Fe1 Mg1 O6 Sn2 (P1)
functional: r2SCAN+U
stiffness coefficient c11: 302 GPa
stiffness coefficient c12: 146 GPa
stiffness coefficient c13: 102 GPa
stiffness coefficient c22: 288 GPa
stiffness coefficient c23: 92.7 GPa
stiffness coefficient c33: 223 GPa

Ge1 La1 N1 Ru2 (Cmcm)
functional: r²SCAN
stiffness coefficient c11: 220 GPa
stiffness coefficient c12: 129 GPa
stiffness coefficient c13: 128 GPa
stiffness coefficient c22: 314 GPa
stiffness coefficient c23: 128 GPa
stiffness coefficient c33: 259 GPa

Na6U2Mo4O21 (P-1)
functional: r²SCAN
stiffness coefficient c45: -7.4 GPa
stiffness coefficient c46: -2.9 GPa
stiffness coefficient c56: 2.3 GPa

C12H24Cl2CuMn2N4O8 (P-1)
functional: r2SCAN+rVV10
stiffness coefficient c24: -1.5 GPa
stiffness coefficient c25: -2.2 GPa
stiffness coefficient c26: -2.5 GPa
stiffness coefficient c34: 2.3 GPa
stiffness coefficient c35: -4.0 GPa
stiffness coefficient c36: -1.5 GPa

P2 Se6 Sn1 (R3)
functional: r2SCAN+rVV10
stiffness coefficient c11: 71.2 GPa
stiffness coefficient c12: 17.1 GPa
stiffness coefficient c13: 3.1 GPa
stiffness coefficient c33: 29.6 GPa
stiffness coefficient c44: 7.6 GPa
stiffness coefficient c14: -0.3 GPa

B4 Cr1 Mg1 (Pbam)
functional: r²SCAN
stiffness coefficient c11: 433 GPa
stiffness coefficient c12: 139 GPa
stiffness coefficient c13: 46.2 GPa
stiffness coefficient c22: 429 GPa
stiffness coefficient c23: 43.9 GPa
stiffness coefficient c33: 330 GPa

Al2 La1 Pd1 Pt1 (P4/nmm)
functional: r²SCAN
stiffness coefficient c11: 163 GPa
stiffness coefficient c12: 77.6 GPa
stiffness coefficient c13: 104 GPa
stiffness coefficient c33: 149 GPa
stiffness coefficient c44: 29.2 GPa
stiffness coefficient c66: 0.6 GPa

As3 In1 Rh4 (Imm2)
functional: r²SCAN
stiffness coefficient c11: 222 GPa
stiffness coefficient c12: 138 GPa
stiffness coefficient c13: 129 GPa
stiffness coefficient c22: 255 GPa
stiffness coefficient c23: 146 GPa
stiffness coefficient c33: 238 GPa